{"compound": "Hg7S5Se2", "space_group": "R3m", "method": "DFT (PBEsol)", "atomic volume [Å³/atom]": 26}
{"compound": "orthorhombic SnSi11", "space_group": "Pmm2", "method": "DFT (PBEsol)", "atomic volume [Å³/atom]": 21}